DFT results

compound  space group  functional  nearest neighbours (Pt–Al) [Å]  nearest neighbours (Pt–Zn) [Å]  nearest neighbours (Ca–Pt) [Å]
tetragonal Ca2Pt4ZnAl3  P-4m2  r2SCAN meta-GGA  2.47  2.56  3.14